[HSE06] Heusler ZrNi₂Ga, (110) slab, 6.4 Å slab: work function = 3.77 eV
[HSE06] rhombohedral Sc₂SnN in No. 166, (11-20) slab, 6.5 Å slab: work function = 3.32 eV
[BLYP] Ta₄Au, (001)-oriented film, thickness ≈ 11 Å, indexed as {110} in the underlying cubic cell: work function = 4.35 eV
[PBEsol] Sr3Au2Sn2 in C2/m, (001) surface, 7.6 Å film: work function = 3.28 eV
[HSE06] Ru2Rh3Pt4 in C2/m, (100) surface, 21.8 Å film: work function = 5.02 eV
[PBEsol] tetragonal Ag₈Sb in No. 139, (100) slab, 4.3 Å slab: work function = 4.22 eV
[PBEsol] tetragonal CaRhN in No. 123, (110) slab, 7.5 Å slab (remark: doubtful): work function = 3.65 eV
[r2SCAN+SOC] cubic MgGa₃ in No. 221, (111) slab, 11.9 Å slab (remark: doubtful): work function = 3.93 eV